Computed values

monoclinic Au2SiS3 (space group P21/c) was studied in r²SCAN+rVV10, where its volume per atom equals 24.8 Å³/atom. orthorhombic Ag2S(100) (space group P212121) was studied in DFT-r2SCAN, where its surface energy σ equals 0.32 J m-2. trigonal MnCr2GeC6Te2 (space group P3m1) was studied in DFT-r2SCAN, where its mass density equals 4.56 g/cm3, its cohesive energy E_c equals 5.46 eV/atom and its D(E_F) equals 0.239 per eV per atom. Within DFT-r2SCAN, monoclinic Bi3LaO4S2 (space group Pm) is found to have a volume per atom of 18.6 Å³/atom.